Calculated properties

Task: estimate the r²SCAN result for SrCaPd2H4 (P4mm).
Answer: formation energy per atom -0.6 eV atom⁻¹

Q: What does r²SCAN give for BaPtGa (P213, no. 198)?
A: The mass per unit volume is 8.23 g/cm³, the energy above the lowest-energy combination of other phases is -93 meV per atom, the crystal binding energy relative to isolated atoms is 4.44 eV atom⁻¹ and the total DOS at the Fermi energy is 0.62 per eV per atom.

Q: What does PBEsol give for Sc2Zr3Si3 (P63/mcm)?
A: The mass per unit volume is 5.00 g/cm³ and the total DOS at the Fermi energy is 0.44 per eV per atom.

Task: estimate the r²SCAN result for Ca4Cd3 (I4/mmm, no. 139).
Answer: mass per unit volume 3.94 g/cm³, energy above the lowest-energy combination of other phases 0 meV per atom, crystal binding energy relative to isolated atoms 1.98 eV atom⁻¹ and total DOS at the Fermi energy 0.66 per eV per atom

Task: estimate the HSE06 result for Rb2Mo3O10 (C2/c, no. 15).
Answer: calculated Eg^dir 4.96 eV

Task: estimate the r2SCAN+rVV10 result for TiO(OH)2 (Amm2).
Answer: mass per unit volume 3.18 g/cm³ and crystal binding energy relative to isolated atoms 5.17 eV atom⁻¹

Q: What does r2SCAN+rVV10 give for KP8 (P1, no. 1)?
A: The mass per unit volume is 2.03 g/cm³, the energy above the lowest-energy combination of other phases is 31 meV per atom and the crystal binding energy relative to isolated atoms is 3.43 eV atom⁻¹.

Q: What does HSE06 give for Rb2HfBr6 (I4/m)?
A: The calculated band gap is 4.3 eV.

Q: What does r²SCAN give for LiPd2H (R-3m, no. 166)?
A: The mass per unit volume is 8.05 g/cm³, the energy above the lowest-energy combination of other phases is 141 meV per atom, the crystal binding energy relative to isolated atoms is 3.23 eV atom⁻¹ and the total DOS at the Fermi energy is 0.26 per eV per atom.

Q: What does r²SCAN give for LiAl(CN2)2 (I-42d, no. 122)?
A: The optical dielectric constant is 2.85.

Q: What does HSE06 give for Na5CuPoO2 (P4/mmm, no. 123)?
A: The calculated Eg^dir is 2.31 eV.

Task: estimate the r²SCAN result for LiMg2TcN4 (Cmc21).
Answer: calculated Kane energy at the minimum direct band gap 0.21 eV